Calculated properties

strontium orthosilicate (Fddd) by HSE06 → compression modulus 90 GPa
InAl3As3Sb (P3m1) by r²SCAN → average volume per atom 26 Å³/atom
BaSrO4 (Amm2) by PBEsol → average electronic part of the relative permittivity 3.002, orientationally averaged refractive index in the long-wavelength limit 1.733
Zn3HgSe2Te2 (P3m1), -1.5% strain applied along the [11-20] axis by r²SCAN (remark: without LO-TO splitting) → top zone-centre optical mode 216 cm⁻¹